HSE06 predicts that TlPb3Br7 (C2/m) has a calculated band gap E$_{g}$ of 3.35 eV. r2SCAN+rVV10 shifted to the HSE06 gap predicts that C$_{15}$H$_{18}$Cl$_{2}$O$_{3}$ (#2) has a zero-frequency electronic refractive index of 1.68, an electronic part of the relative permittivity (ε$_{el}$) of 2.83, a n at 589 nm of 1.71, a Δn(λ → ∞) of 0.177, a birefringence at a wavelength of 589 nm of 0.196 and an Abbe no. of 36. r²SCAN gives VCo$_{4}$Ga$_{5}$ (#123) a zz component of the V electric-field-gradient tensor in its principal axis system of -0.58 ×10²¹ V/m², an electric field gradient asymmetry η at the vanadium nucleus of 0.00, a magnitude of the V quadrupole coupling constant of 0.731 MHz and a highest V NQR frequency of 0.157 MHz. r²SCAN predicts that ordered Hg$_{0.5}$Cd$_{0.25}$Zn$_{0.25}$S (#121) has a band-gap shift per unit pressure of 33.3 meV/GPa, a calculated hydrostatic deformation potential of the gap (dE_g/dlnV) of -2.12 eV, a calculated derivative of the smallest direct gap with respect to ln V of -2.12 eV and a hydrostatic bulk modulus of 63.7 GPa. r2SCAN+rVV10 predicts that As$_{2}$Se$_{2}$S (#12) has a band-gap shift per unit pressure of 1.0 meV/GPa, a calculated hydrostatic deformation potential of the gap (dE_g/dlnV) of -0.02 eV, a calculated derivative of the smallest direct gap with respect to ln V of 1.20 eV and a hydrostatic bulk modulus of 20.0 GPa. r²SCAN gives Mg$_{2}$CuAu$_{4}$In (#166) a minimum copper–gold bond distance d$_{min}$ of 2.68 angstrom, a minimum magnesium–gold bond distance d$_{min}$ of 2.69 angstrom and a minimum gold–indium bond distance d$_{min}$ of 2.87 angstrom. r²SCAN predicts that La$_{6}$Co$_{3}$Ag (#11) has a zz component of the Ag electric-field-gradient tensor in its principal axis system of 2.19 ×10²¹ V/m² and an electric field gradient asymmetry η at the silver nucleus of 0.69. r²SCAN gives Cu$_{5}$AuGe (#65) a ρλ along the worst axis of 12.2 ×10⁻¹⁶ Ω m². r²SCAN gives PaZrCo$_{2}$ (#38) a formation energy of -0.26 eV per atom. r²SCAN predicts that Ca2Pt2O7 (Fd-3m) has an average Bader charge of Ca of 1.60 e, an average Bader charge of Pt of 1.84 e and an average Bader charge of O of -0.98 e. r²SCAN gives VCuSb (#129) (remark: metallic, and in good metals electrons carry most of the heat) a Pugh's ductility index (B/G) of 1.90, a P-wave velocity V$_{P}$ of 4.48 km s⁻¹, a transverse elastic wave velocity v$_{t}$ of 2.49 km s⁻¹, an average sound speed v$_{avg}$ of 2.78 km s⁻¹, a Debye temperature (Θ$_{D}$) of 324 K and a minimum phonon thermal conductivity of 0.81 W/(m·K). HSE06 predicts that Co$_{2}$AuSe$_{4}$ (#227) has a calculated band gap E$_{g}$ of 0.00 eV.